Crystal; Space group; Functional; Remark; ΔE_mix vs. F-43m TiPdSn and F-43m ZrPdSn [meV atom⁻¹]
intermetallic ZrTiPd2Sn2; P-4m2, No. 115; RPBE; doubtful: it includes the strain energy of another functional's geometry; 10.58